Lu2Cu2SrPbSe6 in Amm2 was studied in GGA-PBEsol, where its volume equals 23 Å3/atom.
Mg2LaPt in Cmcm was studied in PET-MAD-S 1.6 (machine-learned potential), where its E_form equals -0.8 eV/atom.